Calculated properties

amorphous Si3N4 with 4.3 NH2 and 4.3 NH per nm², full inhibitor layer of butylamine (bound by BuNH2 → C4H11N*), 1.16 nm² cell, 1.7 molecules per nm² by r2SCAN+rVV10 (remark: another form might fill its gaps; one patch of a glass that a learned potential made; sensitive to the site; the slab has a lower form) → mean length of the N-Si bonds to the surface 2.02 Å, mean Bader charge of a molecule's largest adsorbed fragment 0.00 e, change in the cell's dipole moment from the uninhibited surface (positive if its positive end points outward) 0.41 e Å